Simulation summary

- manganese gold nitride (Mn2AuN) (No. 194): r2SCAN meta-GGA ρλ figure of merit along the worst transport axis 36.8 ×10⁻¹⁶ Ω m²
- Nb-Zn-Ga compound NbZnGa2 (No. 123): r2SCAN meta-GGA plasma frequency ω_p 6.02 eV, v_F,rms 7.17 ×10⁵ m/s, ρλ 10.9 ×10⁻¹⁶ Ω m², ω_p,min 5.91 eV, maximum Drude plasma frequency 6.08 eV, product of resistivity and electron mean free path along the most favourable axis 10.4 ×10⁻¹⁶ Ω m²
- Sc-Pt-Cu-In compound Sc3PtCu2In3 (No. 189): r2SCAN meta-GGA volume per atom 19.0 A^3/atom
- RhPdTeO6 (No. 163): r2SCAN meta-GGA plasma frequency ω_p 0.62 eV, v_F,rms 1.23 ×10⁵ m/s, ρλ 166 ×10⁻¹⁶ Ω m², ω_p,min 0.61 eV, maximum Drude plasma frequency 0.65 eV, product of resistivity and electron mean free path along the most favourable axis 153 ×10⁻¹⁶ Ω m²